Computed values

Q: What does r2SCAN give for HgSiF6 (R-3, rhombohedral)?
A: The calculated least direct gap is 4.02 eV.

Task: estimate the an independent-particle absorption spectrum (r2SCAN+D4, shifted to HSE06's gap) result for BiOI (C2/m, monoclinic) (gap: HSE06, wavelength: 589, thickness: 500).
Answer: calculated height of the onset of absorption above the band gap 0.31 eV, spread of the onset of absorption between polarisations 0.58 eV, absorption coefficient at 589 nm 0.00 per μm, limiting solar efficiency of a film 500 nm thick 11.1 %, refractive index at 589 nm 2.76 and birefringence at 589 nm 0.873

Q: What does r2SCAN, of the electrons alone, at long wavelengths give for La3ONS2 (C2/m, monoclinic)?
A: The refractive index is 2.365 and the birefringence is 0.041.

Q: What does r2SCAN give for YAuSn (P6_3mc, hexagonal)?
A: The root-mean-square Fermi velocity is 4.14 10⁵ m/s.

Task: estimate the PBEsol with the coupling to phonons result for PtCuAl4 (P4/mmm, tetragonal).
Answer: Sommerfeld coefficient γ 6.56 mJ/(mol K²)

Task: estimate the r2SCAN result for chalcopyrite BeSiAs2 (I-42d, tetragonal).
Answer: mean electron effective mass 0.34 m_e

Q: What does r2SCAN give for Tb2RuPt (Fm-3m, cubic)?
A: The formation energy is -0.83 eV/atom.

Task: estimate the r2SCAN result for Li2SrNb2O7 (I4/mmm).
Answer: net magnetic moment 0.00 μB/atom

Q: What does r2SCAN+rVV10 give for BiO2 (C2/c, monoclinic)?
A: The density is 9.54 g/cm³, the energy above competing phases is -13 meV/atom and the cohesive energy is 3.92 eV/atom.

Q: What does PBEsol give for Sc4Pd3Pt (Im-3m, cubic)?
A: The calculated band gap is 0.00 eV.

Task: estimate the r2SCAN+rVV10 result for Mg3ZrHg5 (I4mm, tetragonal).
Answer: formation energy -0.21 eV/atom

Q: What does derived from HSE06 and from r2SCAN's bands with HSE06's correction to the gap (with spin-orbit coupling) give for Ca3TeBr4 (P-3m1) (temperature: 300, carriers: holes, doping: 19)?
A: The calculated band gap with spin-orbit coupling is 3.16 eV.

In the lab, GeTe (R3m) shows an electronic permittivity of 37 (crystalline, degenerate p-type).
Task: estimate the r2SCAN+rVV10 with independent particles and r2SCAN+rVV10's gap result for rhombohedral GeTe.
Answer: electronic permittivity by independent particles 37.68 and spread of the onset of absorption between polarisations 0.16 eV

Task: estimate the r2SCAN result for Ag2ZrTeO6 (R-3).
Answer: mean electron effective mass 0.36 m_e

Task: estimate the r2SCAN result for K2ZnGaH2 (R3m, rhombohedral).
Answer: net magnetic moment 0.00 μB/atom

Q: What does r2SCAN+rVV10 give for Cs2PdClF3 (Amm2, orthorhombic)?
A: The net magnetic moment is 0.00 μB/atom.

Task: estimate the r2SCAN result for BiTh2O2 (I4/mmm).
Answer: volume 21.2 Å³/atom

Task: estimate the r2SCAN result for 2H-MoSe2.
Answer: volume 21.7 Å³/atom

Q: What does r2SCAN+rVV10 give for K3Na2Hg3 (P63/mcm)?
A: The calculated band gap is 0.00 eV.

Task: estimate the r2SCAN result for alpha-Ca(BH4)2 (Fddd, orthorhombic).
Answer: formation energy -0.41 eV/atom

Task: estimate the r2SCAN+rVV10 result for Pr2Rh3Ir3B4 (P6/mmm).
Answer: volume 13.6 Å³/atom

Task: estimate the r2SCAN+rVV10 result for KH2Br3 (C2/c).
Answer: volume 24.8 Å³/atom

Q: What does HSE06 give for BaSrO2 (R-3m)?
A: The volume is 18.7 Å³/atom.

Task: estimate the a calculation of effective masses (r2SCAN on HSE06+D3's structure, without spin-orbit coupling) result for SnS2 (C2/m, monoclinic).
Answer: mean hole mass 1.33 mₑ, density-of-states mass of the electrons 0.80 mₑ, electron mass in the lightest direction 0.27 mₑ, electron mass in the heaviest direction 1.01 mₑ, electrons' distance to the next band at their edge 1.17 eV and density-of-states mass of the holes 3.20 mₑ